Computed values

We ran r2SCAN with independent particles and G0W0's gap on Sr2La3N3H4 (I4/mmm) and found that its high-frequency dielectric constant ε_∞ in the independent-particle approximation is 6.76.

We ran r2SCAN+rVV10 with independent particles and HSE06's gap on AsSeI (P21/c) and found that its high-frequency dielectric constant ε_∞ in the independent-particle approximation is 9.32, its spread in the absorption edge across light polarizations is 0.26 eV and its absorption coefficient at 589 nm is 0.00 per μm.

We ran r2SCAN with independent particles and HSE06's gap on AlHS2 (Cc) (gap: HSE06, wavelength: 589, thickness: 500) and found that its high-frequency dielectric constant ε_∞ in the independent-particle approximation is 4.07.

We ran r2SCAN+rVV10 with independent particles and HSE06's gap on GaTeCl (Pnnm) and found that its high-frequency dielectric constant ε_∞ in the independent-particle approximation is 5.88, its Abbe no. is 10.2, its spread in the absorption edge across light polarizations is 0.21 eV, its theoretical maximum solar cell efficiency for a film 500 nm thick is 2.8 % and its absorption coefficient at 589 nm is 0.00 per μm.

When K2BeTe2 (Ibam) is calculated with an independent-particle absorption spectrum (r2SCAN+rVV10, shifted to HSE06's gap), the high-frequency dielectric constant ε_∞ in the independent-particle approximation is 4.65, the Abbe no. is 13.2, the spread in the absorption edge across light polarizations is 0.27 eV and the calculated optical absorption edge minus bandgap is 0.19 eV.

When CsInBr2Cl (I4/mmm) is calculated with r2SCAN+rVV10 with independent particles and HSE06's gap, the high-frequency dielectric constant ε_∞ in the independent-particle approximation is 4.63, the spread in the absorption edge across light polarizations is 0.00 eV and the absorption coefficient at 589 nm is 0.00 per μm.

We ran r2SCAN+rVV10 with independent particles and HSE06's gap on Ca2Ag2Sn2Te5 (P-3m1) (gap: HSE06, wavelength: 589, thickness: 500) and found that its high-frequency dielectric constant ε_∞ in the independent-particle approximation is 13.03.

When Cs2NaSb (P63/mmc) (gap: own, wavelength: 589, thickness: 500) is calculated with r2SCAN with independent particles and r2SCAN's gap, the high-frequency dielectric constant ε_∞ in the independent-particle approximation is 6.97.

When K3P4F3 (P2/m) is calculated with r2SCAN+rVV10 with independent particles and HSE06's gap, the high-frequency dielectric constant ε_∞ in the independent-particle approximation is 6.46, the spread in the absorption edge across light polarizations is 0.99 eV, the theoretical maximum solar cell efficiency for a film 500 nm thick is 26.6 % and the absorption coefficient at 589 nm is 7.12 per μm.

We ran r2SCAN+rVV10 with independent particles and HSE06's gap on Cd2Cl5(CN) (Cm) and found that its high-frequency dielectric constant ε_∞ in the independent-particle approximation is 3.18, its Abbe no. is 18.5, its spread in the absorption edge across light polarizations is 0.65 eV, its theoretical maximum solar cell efficiency for a film 500 nm thick is 0.0 % and its absorption coefficient at 589 nm is 0.00 per μm.

When NASICON-type NaTi2(AsO4)3 is calculated with r2SCAN with independent particles and HSE06's gap, the high-frequency dielectric constant ε_∞ in the independent-particle approximation is 3.36, the Abbe no. is 25.7, the spread in the absorption edge across light polarizations is 0.12 eV and the absorption coefficient at 589 nm is 0.00 per μm.

We ran r2SCAN+rVV10 with independent particles and HSE06's gap on GaAl2AsS3 (Pmm2) and found that its high-frequency dielectric constant ε_∞ in the independent-particle approximation is 5.68, its Abbe no. is 16.1, its spread in the absorption edge across light polarizations is 0.52 eV, its theoretical maximum solar cell efficiency for a film 500 nm thick is 2.1 % and its absorption coefficient at 589 nm is 0.00 per μm.

We ran r2SCAN+rVV10 with independent particles and HSE06's gap on InGaS3 (Cmc21) and found that its high-frequency dielectric constant ε_∞ in the independent-particle approximation is 6.08, its Abbe no. is 12.8, its spread in the absorption edge across light polarizations is 0.24 eV, its theoretical maximum solar cell efficiency for a film 500 nm thick is 4.4 % and its absorption coefficient at 589 nm is 0.00 per μm.

We ran r2SCAN with independent particles and HSE06's gap on InSnF3 (P21/c) and found that its high-frequency dielectric constant ε_∞ in the independent-particle approximation is 4.06, its spread in the absorption edge across light polarizations is 0.44 eV, its theoretical maximum solar cell efficiency for a film 500 nm thick is 6.5 % and its absorption coefficient at 589 nm is 0.00 per μm.

We ran r2SCAN+rVV10 with independent particles and G0W0's gap on MgSn2Br4Cl2 (C2/m) and found that its high-frequency dielectric constant ε_∞ in the independent-particle approximation is 4.08, its Abbe no. is 22.4, its spread in the absorption edge across light polarizations is 0.29 eV and its absorption coefficient at 230 nm is 36.99 per μm.

We ran r2SCAN with independent particles and HSE06's gap on CaC4O4 (C2/m) (gap: HSE06, wavelength: 589, thickness: 500) and found that its high-frequency dielectric constant ε_∞ in the independent-particle approximation is 3.27.

When ZnSe6 (C2) (gap: HSE06, wavelength: 589, thickness: 500) is calculated with r2SCAN+rVV10 with independent particles and HSE06's gap, the high-frequency dielectric constant ε_∞ in the independent-particle approximation is 10.86.

We ran r2SCAN+rVV10 with independent particles and G0W0's gap on NaInTe2 (I4/mcm) and found that its high-frequency dielectric constant ε_∞ in the independent-particle approximation is 7.68 and its spread in the absorption edge across light polarizations is 0.19 eV.

When Mg4SbBr5 (C2/m) is calculated with r2SCAN+rVV10 with independent particles and HSE06's gap, the high-frequency dielectric constant ε_∞ in the independent-particle approximation is 4.69, the spread in the absorption edge across light polarizations is 1.79 eV, the theoretical maximum solar cell efficiency for a film 500 nm thick is 16.0 % and the absorption coefficient at 589 nm is 0.96 per μm.

When Cs2Au2BrCl5 (I4mm) is calculated with r2SCAN+rVV10 with independent particles and HSE06's gap, the high-frequency dielectric constant ε_∞ in the independent-particle approximation is 8.11, the spread in the absorption edge across light polarizations is 0.76 eV and the absorption coefficient at 589 nm is 48.76 per μm.

We ran an independent-particle absorption spectrum (r2SCAN, shifted to HSE06's gap) on CaMg2Sb2 (P-3m1) and found that its high-frequency dielectric constant ε_∞ in the independent-particle approximation is 9.16, its spread in the absorption edge across light polarizations is 0.04 eV and its calculated optical absorption edge minus bandgap is 1.12 eV.

We ran r2SCAN with independent particles and HSE06's gap on antimony trioxide (Fd-3m) and found that its high-frequency dielectric constant ε_∞ in the independent-particle approximation is 4.24, its Abbe no. is 21.4, its spread in the absorption edge across light polarizations is 0.00 eV and its absorption coefficient at 589 nm is 0.00 per μm.

We ran r2SCAN+rVV10 with independent particles and r2SCAN+rVV10's gap on MgAgAs-type LuPtSb and found that its high-frequency dielectric constant ε_∞ in the independent-particle approximation is 19.50 and its spread in the absorption edge across light polarizations is 0.00 eV.

When BiGeSbO6 (P312) (gap: HSE06, wavelength: 589, thickness: 500) is calculated with r2SCAN with independent particles and HSE06's gap, the high-frequency dielectric constant ε_∞ in the independent-particle approximation is 4.36.